| Formula | Symmetry | System | Theory | Remark | Ionization potential [eV] |
|---|---|---|---|---|---|
| Sn2SSe3 | Cm | sheet, 1 layer | DFT-LDA | doubtful | 6.24 |
| monoclinic PtSnHfSe₆ | No. 8 | nanosheet, 1-layer-thick film | HSE06+D3 | - | 6.19 |
| monoclinic Hf₅S₈Se₂ | No. 12 | nanosheet, 2L | DFT-LDA | - | 6.25 |
| rhombohedral SnCdAsSb | No. 160 | (11-20) facet, 8.9 Å thick | DFT (PBEsol) | - | 4.73 |
| monoclinic Bi₂Ba₅O₂ | No. 12 | (110) facet, 10.3 Å thick | HSE12 | - | 3.53 |
| tetragonal AlIn₄Sb₅ | No. 119 | (100) facet, 9.1 Å thick | HISS | - | 5.18 |
| Cd2OSe | Cmc21 | (110) surface, 3.6 Å film | DFT (PBEsol) | - | 5.77 |
| monoclinic Eu₂CN₂Cl₂ | No. 12 | (010) facet, 10.3 Å thick | DFT (r2SCAN) | - | 2.24 |
| monoclinic AlGa₂InS₆ | No. 15 | (001) facet, 12.4 Å thick | r²SCAN+SOC | - | 6.64 |
| tetragonal AgScTe₂ | No. 113 | (001) facet, 18.2 Å thick | DFT (PBEsol) | - | 4.92 |
| cubic SrBa₂SeO₆ | No. 225 | (110) facet, 11.8 Å thick | mBEEF | - | 4.91 |
| monoclinic ZnCaAs | No. 12 | (010) facet, 10.5 Å thick | DFT (r2SCAN) | - | 3.50 |
| hexagonal SrBaO₂ | No. 187 | (11-20) facet, 3.6 Å thick | hybrid DFT (HSE06) | - | 2.67 |
| Sb2S3 | P21/c | sheet, 2 layers | r²SCAN+rVV10+SOC | - | 5.94 |
| monoclinic SnZrSe₄ | No. 13 | nanosheet, 2L | DFT-LDA | - | 6.18 |
| Al2O3 | C2/c | (001) surface, 11.6 Å film | sX-LDA | - | 7.67 |
| tetragonal ZnAcPO | No. 129 | (100) facet, 6.1 Å thick | HISS | - | 4.25 |
| monoclinic BiSO₃F | No. 11 | (100) facet, 9.1 Å thick | DFT (PBEsol) | - | 6.73 |
| monoclinic Al₂InSb₃ | No. 5 | (100) facet, 20.0 Å thick | HSE12 | - | 5.21 |
| orthorhombic GaInSSe | No. 31 | (100) facet, 7.7 Å thick | DFT-LDA | - | 5.81 |
| tetragonal Ga₃In₂P₅ | No. 119 | (100) facet, 7.9 Å thick | DFT (r2SCAN) | - | 5.41 |
| Bi₂STeI₂ | - | neutral antisite S on the Te sublattice in a sheet, simulation box of 36 atoms | DFT (PBEsol) | doubtful | 6.10 |
| SrSiAs2 | I-42d | (110) surface, 12.6 Å film | hybrid DFT (HSE06) | - | 4.43 |
| wolframite-type NbInO₄ | - | (010) facet, 17.4 Å thick | DFT (r2SCAN) | - | 7.27 |
| tetragonal BeSr₃N₂O | No. 123 | (110) facet, 7.9 Å thick | DFT (r2SCAN) | - | 2.88 |
| orthorhombic VRb₂Cl₃F | No. 71 | (100) facet, 8.4 Å thick | hybrid DFT (HSE06) | not the ground state | 4.03 |
| monoclinic Zn₃CdS₂Se₂ | No. 8 | (010) facet, 9.9 Å thick | hybrid DFT (HSE06) | - | 6.46 |
| orthorhombic SnSiGe₂ | No. 26 | (010) facet, H-terminated 14.2 Å slab | hybrid DFT (HSE06) | - | 4.47 |
| monoclinic Rb₂Te₅ | No. 12 | (001) facet, 15.3 Å thick | DFT-LDA | - | 3.45 |
| orthorhombic ZnHgSSe | No. 17 | (110) facet, 4.1 Å thick | WC | - | 5.77 |
| orthorhombic B₂NP | No. 26 | (110) facet, 5.0 Å thick | SCAN | - | 5.66 |
| HfSiO4 | I41/amd | (110) surface, 4.6 Å film | DFT (r2SCAN) | - | 8.18 |